HSE06 hybrid DFT predicts that the (010) KAuSe surface (space group Cmcm) (4.1 Å film) has an ionization potential (IP) of 4.3 eV.

rev-vdW-DF2 gives a sheet of Hf3S4Se2 (space group P31m) (2 layers) (remark: doubtful) an ionization potential (IP) of 6.3 eV.

r2SCAN meta-GGA gives the (001) BaSiO3 surface (space group P2_12_12_1) (18.7 Å film) an ionization potential (IP) of 5.2 eV.

DFT (PBEsol) predicts that the (100) surface of Rb2MgCl2Br2 (space group I4/mmm) (12.5 Å film) has an ionization potential (IP) of 5.8 eV.

HSEsol predicts that the (010) monoclinic wolframite-type CuWO4 surface (5.5 Å film) (remark: not the ground state) has an ionization potential (IP) of 8.3 eV.

rev-vdW-DF2 gives the (10-11) surface of Li4BaAs2 (space group R-3m) (11.4 Å film) an ionization potential (IP) of 3.3 eV.

HSE06 hybrid DFT predicts that the (110) delta-LiAlO2 surface (8.2 Å film) has an ionization potential (IP) of 6.9 eV.

HSE06 hybrid DFT gives a 2D form of BaPb2C2O6F2 (space group R-3m) (1 layer) an ionization potential (IP) of 6.1 eV.

r²SCAN+D3(BJ)-ATM gives the (010) InGa3PAs3 surface (space group P1) (4.0 Å film) an ionization potential (IP) of 5.5 eV.

DFT (PBEsol) predicts that the (010) Ag2AuGaF6 surface (space group C2/m) (17.1 Å film) has an ionization potential (IP) of 6.4 eV.

DFT (PBEsol) predicts that the S_{Br} defect (next to 3 Pb) in a sheet of CaPb2Br6 (1 in 18) has an ionization potential (IP) of 6.6 eV.

HSE06 hybrid DFT gives a 2D form of MnSn2O2Cl2 (space group C2/m) (1 layer) (remark: not the ground state) an ionization potential (IP) of 6.3 eV.

r2SCAN meta-GGA gives the (110) Rb2LiAlH6 surface (space group Fm-3m) (11.3 Å film) an ionization potential (IP) of 4.5 eV.

r2SCAN meta-GGA gives the (100) Cd4ZnS4Te surface (space group Imm2) (8.3 Å film) an ionization potential (IP) of 5.4 eV.

PBEsol+D3(BJ) predicts that the (101) surface of CuAlSe2 (space group P42/m) (16.7 Å film) has an ionization potential (IP) of 5.7 eV.

HSE06 hybrid DFT predicts that the (100) ordered In0.8Ga0.2N surface (space group Imm2) (3.4 Å film) has an ionization potential (IP) of 5.8 eV.

HISS predicts that the (110) RbScO2 surface (space group I-42d) (10.5 Å film) has an ionization potential (IP) of 5.7 eV.

r²SCAN+D3(BJ)-ATM predicts that the (010) surface of CaTa2O6 (space group C2/m) (5.7 Å film) has an ionization potential (IP) of 6.6 eV.

r2SCAN meta-GGA predicts that the (010) Mg2Cd2STe3 surface (space group Cm) (4.4 Å film) has an ionization potential (IP) of 6.1 eV.

HSE06 hybrid DFT gives the (100) melilite-type Be2Y2SiO7 surface (10.9 Å film) an ionization potential (IP) of 6.8 eV.

HSE06 hybrid DFT gives the (010) RbTlCdSe2 surface (space group C2/m) (6.6 Å film) an ionization potential (IP) of 4.4 eV.

N12-SX predicts that the (11-20) Sn3SeTe2 surface (space group P-3m1) (8.7 Å film) has an ionization potential (IP) of 4.6 eV.

HSE06 hybrid DFT predicts that the (100) surface of BPSe4 (space group I-4) (5.6 Å film) has an ionization potential (IP) of 6.2 eV.

HSE06 hybrid DFT predicts that the (100) GaAl2As3 surface (space group Pmn2_1) (4.0 Å film) has an ionization potential (IP) of 6.0 eV.